Crystal, Space group, Case, Method, Remark, Result
V_O in a stack of (010) m-HfO2 between Pt(111) electrodes, -, "2.1 Å from the terminating plane of the electrode at interface 1, local bonding 2 Hf + 1 Pt, density per area 9.4×10¹³ cm⁻²", GGA-PBEsol, one site in one model; not checked against measurements, formation energy at the electrode's Fermi level (against O2 molecules) 2.59 eV; scavenging energy to move this site's O into the electrode (negative if favourable) (between the electrode's inner atoms) 3.68 eV; energy to move this site's O to the nearer interface (negative if favourable) 0.07 eV
CO-covered Hf/N-terminated HfN(100), -, slab area 1.03 × 10⁻¹⁴ cm² per cell, harmonic free energies on optB88-vdW//rev-vdW-DF2, "not checked against measurements; rough, and ignores reactions", "equilibrium coverage (200 °C, under 10 Pa of CO) 9.7 per nm²; equilibrium coverage (300 °C, under 10 Pa of CO) 0.0 per nm²; equilibrium coverage (400 °C, under 10 Pa of CO) 0.0 per nm²"
second intermediate in the aqueous cleavage of the Si-N bond of Si(NHSiH3)2(NH2)-NH2 (a cluster model of silicon nitride) by water (helped by H2PO4⁻), -, "3 further explicit waters, etchant at 1 mol/L, associative path; at this point: adduct", ωB97M-V/SMD//B3LYP-D4, -, Si-N Wiberg bond order (bond to the leaving group) 0.46; intrinsic atomic orbital charge on the central Si 1.73 e; intrinsic atomic orbital charge on the leaving N -0.77 e; Si-O Wiberg bond order (new bond) 0.66
adsorbed CH3NH2 on N/Ti-terminated TiN(100), -, -, rev-vdW-DF2, -, zero-point energy change on adsorption 0.08 eV; net Bader charge on the adsorbate 0.02 e; work function change on adsorption (one adsorbate per 1.07 nm²) -0.55 eV; highest harmonic wavenumber of the adsorbate 3410 cm-1
amorphous form of InGaZnO4, -, "O atom (of a hydroxyl; neighbours Zn at 2.10 Å (which has 5 O), In at 2.12 Å (6 O), In at 2.25 Å (6 O); H at 0.975 Å; 0.98 Å from the defect) at interstitial H (charge -1; as a hydroxyl; nearest metals Zn at 2.1 Å, Ga at 2.4 Å, In at 2.5 Å, Zn at 2.6 Å and Zn at 2.7 Å)", HSE06 on r2SCAN geometries, "such values missed their lab check; a learned potential made the glass; metals trap two of the electrons, and in HSE06 such forms are almost never as stable as charge +1; includes a lasting rearrangement of the glass", quadrupole coupling C_Q of ¹⁷O -5.51 MHz; field-gradient asymmetry η 0.70
OH-terminated α-cristobalite SiO2(101) with 4.9 single Si-OH groups per nm², -, "band of the Si-O stretch of OH bonded to Mo and Si (mixed with the motion of the slab's own bonds; one mode per cell) at the reacting site after the step Mo(CO)6 → Mo(CO)5* + CO, computational cell 1.6 nm² in area", rev-vdW-DF2, not checked against measurements; the product may have lower forms, "infrared intensity (per cell, field normal to the surface) 120 km/mol"
the gas-phase reaction SiMe3(acac) → SiMe2(acac) + Me, -, acac: acetylacetonato, a collision-limit estimate on PBE0-D3(BJ), not checked against measurements, log10 of an upper bound on the high-pressure rate constant in s⁻¹ (200 °C) -1.5; log10 of an upper bound on the high-pressure rate constant in s⁻¹ (300 °C) 1.8; log10 of an upper bound on the high-pressure rate constant in s⁻¹ (400 °C) 4.2
Mo3Y2Si4, "P2_1/c, No. 14", "after r2SCAN structural relaxation, unit cell with c < a < b", r2SCAN + Boltzmann transport with a constant mean free path, this method missed its lab check, ordinary weak-field Hall coefficient at 295 K (negative if electron-like) (averaged over directions) -14.5 ×10⁻¹⁰ m³/C
hafnium silicate (HfSiO4), "I4_1/amd, No. 141", "Si antisite on the Hf site, charge +1, spin 1/2, about C1 symmetry, nucleus: Si with 4 O at 1.57 to 1.67 Å, 1.67 Å from the atom with the most spin", DD-PBE0 on HSE06 geometries, "a lower, rearranged state exists", net spin on the atom (in its Voronoi cell) -0.014 electrons
gas-phase reaction TiCl4 + NH3 → TiCl3(NH2) + HCl, -, -, transition-state theory on PBE0-D3(BJ), not checked against measurements; the barrier from the reactants' complex may be much higher, log10 of the rate per molecule in s⁻¹ under 100 Pa of the co-reactant (200 °C) -4.5; log10 of the rate per molecule in s⁻¹ under 100 Pa of the co-reactant (300 °C) -3.1; log10 of the rate per molecule in s⁻¹ under 100 Pa of the co-reactant (400 °C) -2.1
isolated neutral Be–Kr diatomic system, -, energetically most favorable electronic state identified, scalar-relativistic r2SCAN, -, energy of the next electron configuration found above the lowest (0.35 Å apart) 0.19 eV; energy of the next electron configuration found above the lowest (0.4 Å apart) 0.47 eV; energy of the next electron configuration found above the lowest (0.45 Å apart) 0.52 eV; energy of the next electron configuration found above the lowest (0.5 Å apart) 0.52 eV; energy of the next electron configuration found above the lowest (0.6 Å apart) 0.40 eV; energy of the next electron configuration found above the lowest (0.7 Å apart) 0.04 eV
monoclinic hafnium oxide, "P2_1/c, No. 14", "complex of a Si dopant on a Hf site and a missing O atom, charge -1, spin 1/2, on the O site with 3 Hf at a mean 2.08 Å, about C1 symmetry, nucleus: Hf with 6 O at 2.02 to 2.20 Å, 3.42 Å from the atom with the most spin", PBEsol on HSE06 geometries, -, net spin on the atom (in its Voronoi cell) 0.043 electrons
CuAl2, I4/mcm, "free-standing 2.83 nm thick (110) film, 27 atomic layers, both faces Al-terminated and cut 0.77 Å above the next Cu layer", RPBE on rescaled r2SCAN geometries, -, density of states at the Fermi level 0.366 states/(eV atom)
orthorhombic Pca2_1 HfO2 with Gd and Sc on 6.25% and 6.25% of the cation sites and compensating V_O on 3.12% of the O sites, -, "no applied stress, random alloy modelled by one Hf28Gd2Sc2O62 SQS, single-domain, axis convention: 1 the longest axis, 3 parallel to P on the fluorite-referenced branch", GGA-PBEsol, not checked against measurements, "piezoelectric constant d33 -1.8 pm/V; piezoelectric constant d31 -1.1 pm/V; piezoelectric constant d32 -2.2 pm/V; piezoelectric constant d15 -0.8 pm/V; piezoelectric constant d24 8.1 pm/V; piezoelectric constant d33,f of a clamped film (along c) -2.91 pm/V"
non-crystalline In–Ga–Zn oxide with [In]:[Ga]:[Zn] = 4:1:1, -, "O atom (bonded to 2 In and 1 Ga; 3.00 Å from the defect) at an O vacancy holding one H (charge +1; as H on metal; the missing O was bonded to 2 In and 1 Ga; nearest metals In at 2.0 Å, In at 2.2 Å, Ga at 2.9 Å, In at 3.3 Å and In at 3.9 Å)", HSE06 on r2SCAN geometries, such values missed their lab check; a learned potential made the glass; includes a lasting rearrangement of the glass, quadrupole coupling C_Q of ¹⁷O 5.16 MHz
N on O's site in amorphous In-Ga-Zn oxide (In:Ga:Zn = 10:1:1), -, "at an O site originally bonded to In at 2.09 Å, In at 2.15 Å, In at 2.18 Å", HSE, "a learned potential made the glass; not checked against measurements, and a related check on crystals missed; a single hole may be bound too weakly; one site in one model", effective correlation energy U 0.35 eV